Within PBEsol on HSE06 geometries, C on N's site next to Si on B's site in h-BN in P63/mmc (at the measured lattice, charge +1, spin 1/2, about Cs symmetry, nucleus: B with 2 N at 1.43 to 1.44 Å and 1 C at 1.51 Å, 1.51 Å from the atom with the most spin, mean of 2 alike) is found to have an isotropic ¹¹B hyperfine coupling constant of -15.3 MHz, a dipolar hyperfine coupling T of ¹¹B (A∥ = a_iso + 2T) of 2.11 MHz, an e²qQ/h for ¹¹B of 3.77 MHz and a net unpaired spin inside the atomic Voronoi polyhedron of 0.027 electrons.
C_O in baddeleyite-type HfO₂ (on the 4e site with 3 Hf + 1 O neighbours at a mean 2.19 Å) was studied in HSE (remark: an unsure finite-size correction; the host's gap may be too narrow), where its transition level ε(+6/+4) measured from the VBM equals 2.20 eV and its transition level ε(+6/+4) measured down from the CBM equals 3.52 eV.
Si_Ga–V_Ga in GaAs (charge -1, spin 1/2, about C1 symmetry, nucleus: Ga with 4 As at 2.45 to 2.48 Å, 2.45 Å from the atom with the most spin) was studied in r²SCAN on HSE06 geometries (remark: the isotropic part lacks core polarization; in a test radical the isotropic part was over 25% off the all-electron value), where its isotropic hyperfine parameter a(⁶⁹Ga) equals -28.3 MHz and its ⁶⁹Ga anisotropic hyperfine parameter b (A∥ = a + 2b) equals 4.06 MHz.
Chlorine trapped by the carbon vacancy in cubic TiC in Fm-3m was studied in r²SCAN+rVV10 on rescaled r²SCAN geometries (remark: not checked against measurements; the lowest interstitial has a host atom off its site, which may take a high barrier to reach), where its common logarithm of the vacancy content per matrix atom that puts half of the Cl in Cl–vacancy complexes at 100 °C equals -56.8, its common logarithm of the vacancy content per matrix atom that puts half of the Cl in Cl–vacancy complexes at 400 °C equals -30.9 and its common logarithm of the vacancy content per matrix atom that puts half of the Cl in Cl–vacancy complexes at 800 °C equals -18.9.